{"compound": "AuMn", "space_group": "Pm-3m, No. 221", "method": "LDA", "remark": "not the ground state", "volume per atom [Å3/atom]": 15.1}
{"compound": "RuTiCa2O6", "space_group": "I4/m, No. 87", "method": "PBE", "volume per atom [Å3/atom]": 11.6}
{"compound": "ordered GaSb0.5As0.5", "space_group": "P-4m2, No. 115", "method": "LDA", "volume per atom [Å3/atom]": 24.9}
{"compound": "Ga4Al3Sb7", "space_group": "R3m", "method": "PET-OMat-S (machine-learned potential)", "volume per atom [Å3/atom]": 30.1}
{"compound": "Ti7CN6", "space_group": "R-3m, No. 166", "method": "PBEsol", "volume per atom [Å3/atom]": 9.4}
{"compound": "K2SbNbO6", "space_group": "P4/mmm, No. 123", "system": "(001) biaxial strain, ε = -2.4%", "method": "PBEsol", "volume per atom [Å3/atom]": 12.1}
{"compound": "BaNi2P2", "space_group": "I4/mmm", "system": "+2% biaxial strain in the (001) plane", "method": "PET-OMat-S (machine-learned potential)", "volume per atom [Å3/atom]": 18.9}
{"compound": "ordered In0.875Ga0.125P0.75As0.25", "space_group": "Pm, No. 6", "method": "MACE-MPA-0+D3(BJ) (machine-learned potential)", "volume per atom [Å3/atom]": 25.8}